First-principles data

1. HNMe2 adsorbed on fluorinated monoclinic ZrO2(001), with 7.5 bridging F per nm², coverage 0.93 per nm², intact: r²SCAN+rVV10 minimum N-Zr distance between adsorbate N and surface Zr 2.39 Å, shortest N-H···O hydrogen bond length, from adsorbate H to acceptor O 2.17 Å, largest C-N bond length change upon adsorption 0.024 Å, largest C-H bond length change upon adsorption -0.015 Å, largest N-H bond length change upon adsorption 0.011 Å